DFT results

formula; space group; system; theory; remark; result
TlSbTeO6; P312; +2% biaxial strain in the (0001) plane, other dimensions held; r2SCAN meta-GGA; -; calculated band-gap energy 2.01 eV
RbAg3Te2 (rubidium silver telluride); P-3m1, trigonal; -; HSE06 hybrid DFT; -; lowest zone-center optical phonon frequency (negative if imaginary) 36.12 cm-1
HgZn4S4Se; Imm2; -; optPBE-vdW; -; calculated band-gap energy 0.92 eV
C1 Hf1 S1 Ta1; P-6m2, hexagonal; -; PET-MAD-S 1.6 (machine-learned potential); -; "isotropic shear modulus μ (Hill approximation) 115.0 GPa; VRH Young's modulus 285.3 GPa; stiffness matrix element C11 317.6 GPa; stiffness matrix element C12 93.91 GPa; stiffness matrix element C13 127.0 GPa; stiffness matrix element C33 317.6 GPa"
ScCo2Si2; I4/mmm; -; r2SCAN meta-GGA; -; resistivity ρ at 300 K 13.9 μΩ cm
intermetallic CuPtAl2; Pmmm, orthorhombic; -; DFT (PBEsol); without LO-TO splitting; top zone-centre optical mode 369 cm-1
Cs1 F6 I1; R-3m, rhombohedral; -; r2SCAN meta-GGA; without LO-TO splitting; top zone-centre optical mode 569 cm-1
BaAlAs2O8; P-3m1; -; DFT (PBEsol); -; bulk modulus 73 GPa
C1 N3 Nb4; P2/m, monoclinic; -; DFT-LDA; -; calculated band-gap energy 0.00 eV
LiSc2NbO6 (lithium scandium niobium oxide); R3, rhombohedral; -; MACE-MPA-0 (machine-learned potential); -; formation energy -3.14 eV/atom
TaNbCo6; P4/mmm; -; MACE-MPA-0 (machine-learned potential); -; "isotropic shear modulus μ (Hill approximation) 113.6 GPa; VRH Young's modulus 294.0 GPa; stiffness matrix element C11 337.1 GPa; stiffness matrix element C12 185.0 GPa; stiffness matrix element C13 186.6 GPa; stiffness matrix element C33 349.0 GPa"
F1 Mg1 N1 Sr1; R3m, rhombohedral; -; r2SCAN meta-GGA; doubtful: two programs disagree under PBEsol; atomic volume 18.0 Å^3/atom
C1 O2; C222_1, orthorhombic; -; r2SCAN meta-GGA; -; calculated minimum direct band gap 7.878 eV
HfZr2TiO8 (hafnium zirconium titanium oxide); Cmm2, orthorhombic; -; r2SCAN meta-GGA; -; formation energy -3.59 eV/atom
CdHg3O4 (cadmium mercury oxide); Pm, monoclinic; -2% biaxial strain in the (010) plane; BEEF-vdW; -; atomic volume 16.7 Å^3/atom
Ti4NO; P2/m; -; DFT (PBEsol); -; "electronic DOS in a window of about ±0.2 eV centered on the Fermi energy 0.733 states/eV per atom; isotropic shear modulus μ (Hill approximation) 96.99 GPa; VRH Young's modulus 249.2 GPa; Poisson's ratio (Voigt–Reuss–Hill average) 0.285; longitudinal sound velocity vl (polycrystalline) 7.936 km/s; isotropic aggregate VS 4.354 km/s"